First-principles data

ωB97M-V with measured sublimation enthalpies and rev-vdW-DF2's formation energy of the solid run on reaction Pt(acac)2(g) + 2 SiH3Cl(g) → PtSi(s) + 2 CH3C(O)CHCCH2(g) + SiCl2(g) + 2 H2(g) + 2 H2O(g), acac: acetylacetonate (remark: this method missed its lab check) finished: reaction enthalpy at 298 K = 1.42 eV